Simulation summary

[GGA-PBEsol] YFe2BSi (space group I4mm), (100) face, 7.4 Å thin film: density of states within about 0.2 eV of the Fermi level = 0.661 states/eV per atom, spin polarisation near the Fermi level = -34.53 %, largest spin moment on one atom = 1.865 μB
[HSEsol] CuInGa3 (space group P21/m), (010) face, 3.9 Å thin film (remark: doubtful): density of states within about 0.2 eV of the Fermi level = 0.252 states/eV per atom
[r²SCAN] Hf2WPt (space group Cmmm): density of states within about 0.4 eV of the Fermi level = 0.621 states/eV per atom, shear modulus (Hill average) = 69.26 GPa, Young's modulus (Hill average) = 185.3 GPa, Poisson's ratio (Hill average) = 0.338, longitudinal speed of sound in a polycrystal = 4.094 km/s, transverse speed of sound in a polycrystal = 2.026 km/s
[GGA-PBEsol] Hf3Pd2NiGaAl2 (space group Amm2), (010) surface, 12.2 Å film: density of states within about 0.2 eV of the Fermi level = 0.622 states/eV per atom
[r2SCAN+SOC] Ba2Au3Ga4Ge (space group P-4m2), neutral Ge antisite on the Au site (Ge_{Au}) (4-fold site), 30-site supercell, all Δμ = 0 relative to the elemental phases (remark: doubtful: it includes the strain energy of another functional's geometry): formation energy = 0.28 eV
[GGA-PBEsol] ThCo9Si2 (space group I41/amd), Fe on the Co site (Fe_{Co}) (10-fold site), substitution level 1/18: density of states within about 0.4 eV of the Fermi level = 1.239 states/eV per atom, spin polarisation near the Fermi level = -34.82 %, net spin moment of the cell = 16.5 μB, largest spin moment on one atom = 1.981 μB
[GGA-PBEsol] KNa2GaH6 (space group Fm-3m): highest zone-centre vibration of the computed cell = 1615 cm⁻¹
[PBEsol+D3(BJ)] Be2HgZnSe4 (space group Cm), (010) surface, 9.7 Å film: computed band gap = 1.64 eV
[r²SCAN] Mn3ZnC (space group Pm-3m), Cd on the Zn site (Cd_{Zn}), substitution level 1/7: lattice constant a = 3.985 Å, mean distance from the doped site to its 12 nearest neighbours = 2.867 Å, change in volume per atom = 1.143 %
[mBEEF] Sr2Pt4AlSi3 (space group P-4m2), neutral Pt vacancy (site 1 of 3), 30-atom cell: density of states within about 0.4 eV of the Fermi level = 0.479 states/eV per atom
[HSE] La3PdZn (space group C2/m), (110) face, 10.4 Å thin film: work function = 2.84 eV
[BEEF-vdW] VSn3Se8 (space group P-3m1): formation energy = -0.36 eV per atom
[HSE] Zr3AlC2 MAX phase, Mn on the Zr site (Mn_{Zr}) (6-fold site), substitution level 1/18: density of states within about 0.4 eV of the Fermi level = 0.228 states/eV per atom
[GGA-PBEsol] VO2 (space group I4/m), (100) surface, 15.0 Å film: surface energy = 0.53 J/m²
[GGA-PBEsol] Ti6W3CoNi2 (space group Cmmm): longitudinal speed of sound in a polycrystal = 5.282 km/s, transverse speed of sound in a polycrystal = 2.547 km/s, elastic Debye temperature = 351.1 K
[M06-SX] Cs2RuCl6 (space group Fm-3m), Rb on the Cs site (Rb_{Cs}), substitution level 1/8: computed gap between filled and empty levels = 2.157 eV, net spin moment of the cell = 8 μB, largest spin moment on one atom = 1.702 μB